We ran DFT-PBEsol on LaBi2Sb2 (Cmcm) and found that its unit-cell parameter a is 4.480 Å, its length of lattice vector b is 27.45 Å, its c is 4.737 Å, its density is 9.128 g cm⁻³, its mean NN distance is 3.258 Å and its minimum nearest-neighbour distance is 3.226 Å.
When a (001)-oriented film of ordered Mg0.5Zn0.5O (about 12 Å thick ({110} on the underlying cubic axes)) is calculated with DFT-PBEsol, the unit-cell parameter a is 3.008 Å, the length of lattice vector b is 4.241 Å, the mean NN distance is 2.067 Å and the vertical height h between the lowest and highest atoms is 10.33 Å.
When the point defect Y_Ba in monoclinic BaBiO3 (C2/m) (1 in 6) is calculated with DFT-r2SCAN, the unit-cell parameter a is 10.59 Å, the length of lattice vector b is 6.189 Å, the c is 6.151 Å, the average distance from the impurity site to the 5 nearest atoms is 2.288 Å and the volumetric strain based on volume per atom is -0.571 %.
When the point defect As_Se (site 1 of 2) in Mg3Se2Te (Cc) (1 in 16) is calculated with DFT-HSE06, the unit-cell parameter a is 7.465 Å, the length of lattice vector b is 13.08 Å, the c is 7.440 Å, the average distance from the impurity site to the 4 nearest atoms is 2.640 Å and the volumetric strain based on volume per atom is 0.257 %.
We ran DFT-r2SCAN on Zn substituting for In in Ba2Mg4InGa3 (P-4m2) (1 in 4) and found that its unit-cell parameter a is 4.801 Å, its c is 11.62 Å, its average distance from the impurity site to the 4 nearest atoms is 2.758 Å and its volumetric strain based on volume per atom is -0.640 %.
We ran DFT-r2SCAN on Sc2Zn2O5 (P-3m1) and found that its unit-cell parameter a is 3.148 Å, its c is 12.14 Å, its density is 4.792 g cm⁻³, its mean NN distance is 2.084 Å and its minimum nearest-neighbour distance is 1.975 Å.
We ran DFT-r2SCAN on the point defect Ca_Ti (site 2 of 2) in gamma-Ti3O5 (1 in 12) and found that its unit-cell parameter a is 10.25 Å, its length of lattice vector b is 5.076 Å, its c is 7.154 Å, its average distance from the impurity site to the 6 nearest atoms is 2.263 Å and its volumetric strain based on volume per atom is 2.446 %.
When the point defect Ge_Pd in kotulskite (PdTe) (1 in 16) is calculated with DFT-r2SCAN, the unit-cell parameter a is 4.198 Å, the c is 5.766 Å, the average distance from the impurity site to the 8 nearest atoms is 2.908 Å and the volumetric strain based on volume per atom is 1.287 %.
When the point defect La_Sr (16-fold site) in Sr3Ag11 (C2/m) (1 in 6) is calculated with DFT-PBEsol, the unit-cell parameter a is 14.43 Å, the length of lattice vector b is 9.717 Å, the c is 4.593 Å, the average distance from the impurity site to the 16 nearest atoms is 3.366 Å and the volumetric strain based on volume per atom is -0.394 %.
We ran DFT-r2SCAN on Sr6PtBi2 (P-62m) and found that its unit-cell parameter a is 8.889 Å, its c is 4.807 Å, its density is 5.749 g cm⁻³, its mean NN distance is 3.400 Å and its minimum nearest-neighbour distance is 3.225 Å.
We ran DFT-r2SCAN on LaPd2O4 (I41/a) and found that its unit-cell parameter a is 5.931 Å and its c is 10.31 Å.
When the point defect Ga_Sb (site 2 of 3) in delta-Sb2Te (1 in 24) is calculated with r²SCAN+D3(BJ), the unit-cell parameter a is 4.274 Å, the c is 17.70 Å, the average distance from the impurity site to the 6 nearest atoms is 2.997 Å and the volumetric strain based on volume per atom is -1.621 %.
We ran DFT-r2SCAN on the point defect N_C in Ti2C (I41/amd) (1 in 8) and found that its unit-cell parameter a is 6.083 Å, its c is 8.591 Å, its average distance from the impurity site to the 6 nearest atoms is 2.080 Å and its volumetric strain based on volume per atom is -0.721 %.
We ran rVV10 on TiMo3STe7 (Pm) and found that its unit-cell parameter a is 6.241 Å, its length of lattice vector b is 3.578 Å and its c is 13.99 Å.
We ran DFT-r2SCAN on ordered ZrW0.5Mo0.5C2 (P2/m) and found that its unit-cell parameter a is 5.524 Å, its length of lattice vector b is 3.188 Å and its c is 5.539 Å.
When the point defect Sc_Y in YCuSi (P63/mmc) (1 in 8) is calculated with DFT-r2SCAN, the unit-cell parameter a is 4.087 Å, the c is 7.592 Å, the average distance from the impurity site to the 12 nearest atoms is 2.988 Å and the volumetric strain based on volume per atom is -1.688 %.